First-principles data

monoclinic HfO2 in P2_1/c, O–O complex (O_i–O_i), charge +1, spin 1/2, about C1 symmetry, nucleus: O with 1 O at 1.46 Å and 3 Hf at 2.17 to 2.29 Å, part of the defect, 4.71 Å from the atom with the most spin by DD-PBE0 on HSE06 geometries -> isotropic part of the ¹⁷O hyperfine tensor 0.09 MHz, axial component of the ¹⁷O hyperfine tensor, (A∥ − A_iso)/2 -0.07 MHz, ¹⁷O CQ -17.8 MHz, N↑ − N↓ in the atom's Voronoi cell 0.000 electrons
alpha-quartz SiO2, Sn–vacancy complex (Sn_Si–V_O), charge -1, spin 1/2, about C1 symmetry, nucleus: O with 2 Si at 1.61 to 1.62 Å, 3.35 Å from the atom with the most spin by HSE -> isotropic part of the ¹⁷O hyperfine tensor -15.4 MHz, axial component of the ¹⁷O hyperfine tensor, (A∥ − A_iso)/2 -1.38 MHz, ¹⁷O CQ -5.59 MHz, electric field gradient asymmetry parameter 0.16, N↑ − N↓ in the atom's Voronoi cell 0.027 electrons, s contribution to the site's PAW-sphere spin magnetisation 0.002 electrons
alpha-Al2O3 in R-3c, interstitial Al, charge 0, spin 1/2, about C3 symmetry, nucleus: O with 4 Al at 1.83 to 2.02 Å, 3.67 Å from the atom with the most spin, mean of 3 alike by HSE (remark: the state is in doubt) -> isotropic part of the ¹⁷O hyperfine tensor -4.38 MHz, axial component of the ¹⁷O hyperfine tensor, (A∥ − A_iso)/2 -0.39 MHz, ¹⁷O CQ 2.04 MHz, electric field gradient asymmetry parameter 0.29, N↑ − N↓ in the atom's Voronoi cell 0.002 electrons, Np↑ − Np↓ in the atom's PAW sphere 0.001 electrons